Calculated properties

| Crystal | Space group | System | Method | Remark | Electron effective mass [mₑ] |
|---|---|---|---|---|---|
| Li1 Na1 O6 Ta2 | No. 146 | - | GGA-PBE | - | 0.81 |
| Pb4 Se1 Sn1 Te4 | No. 44 | +2.4% uniaxial strain along [001] | GGA-PBE | - | 0.15 |
| Se8 Sn1 Ti3 | No. 81 | - | GGA-PBEsol | - | 1.06 |
| YTaO4 | P-4m2 | - | GGA-PBEsol | doubtful | 0.64 |
| Al2 Ga2 Ge1 O8 | No. 12 | +0.5% uniaxial strain along [010] | GGA-PBEsol | - | 0.33 |
| B1 In1 P1 Sb1 | No. 160 | at 3 GPa | optB88-vdW | - | 0.34 |
| N2 O1 Ti2 | No. 36 | - | PBE+rVV10L | - | 0.95 |
| ordered Hf0.25Zr0.75S2 | No. 115 | - | revPBE | - | 0.20 |
| Hf1 O6 Sn1 Sr2 | No. 87 | - | r²SCAN | - | 0.39 |
| Cu1 Rb5 Se3 | No. 189 | - | GGA-PBE | - | 0.23 |
| O6 V2 Zn1 | No. 5 | +1.6% biaxial strain in the (001) plane | r²SCAN | doubtful: this method may have relaxed the cell to another structure than the given one | 4.44 |
| Cd3 S1 Se3 Zn1 | No. 8 | - | GLLB-SC | - | 0.12 |